Within DSH, C4H12Br4FeP (F-43m, No. 216) (under biaxial strain of +2% in the (001) plane, other dimensions fixed) is found to have a magnetization M of 0.23 μ_B/atom.